Within RPA@r2SCAN, Ag2InSn (space group P21/m) (remark: doubtful: it includes the strain energy of another functional's geometry) is found to have an E_form of 0.06 eV per atom.
Within BLYP, Pt2AgNiSi4 (space group Pm) (-1.5% biaxial strain in the (001) plane) is found to have a calculated energy band gap of 0.00 eV.
MgTaRu2 (space group Fm-3m) was studied in PET-OMat-S (machine-learned potential), where its mean atomic volume equals 15.4 Å³ per atom.
Within mTASK, AuTaBr6 (space group R-3) is found to have a hole effective mass (harmonic mean over directions) of 0.766 m₀.
SmB5C (space group P4mm) (-0.5% biaxial strain in the (001) plane) was studied in SevenNet-l3i5 (machine-learned potential), where its elastic strain energy equals 0.553 meV atom⁻¹ and its mean biaxial stress (tension positive) equals -1.800 GPa.
Within MS1, Mn2PtPdNi2 (space group P4/mmm) (at 4 GPa) is found to have a calculated energy band gap of 0.00 eV.
TaMnIrNi (space group Pmmm) (on the lattice of VMnIrNi) was studied in r2SCAN meta-GGA (remark: doubtful), where its orbital magnetic moment of the most magnetic element equals 0.017 Bohr magnetons.
MnFe3Al4 (space group P4/mmm) was studied in DFT (PBEsol), where its mean atomic volume equals 11.8 Å³ per atom.
C12H16Cl2AuN4O2 (space group P-1) (-0.8% biaxial strain in the (001) plane) was studied in HSE06+D3(BJ), where its mean atomic volume equals 10.1 Å³ per atom.
Within r2SCAN+SOC, Nb5C4N (space group R-3m) (at 5 GPa) is found to have a mean atomic volume of 11.0 Å³ per atom.
Within HSE06 hybrid DFT, MgZn3SeTe3 (space group P3m1) (on the lattice of MgCd3SeTe3) is found to have a CBM effective mass of 0.13 m₀.
B5P2Bi2Sb (space group R3m) (-3.6% biaxial strain in the (11-20) plane) was studied in r2SCAN meta-GGA, where its mean atomic volume equals 15.5 Å³ per atom.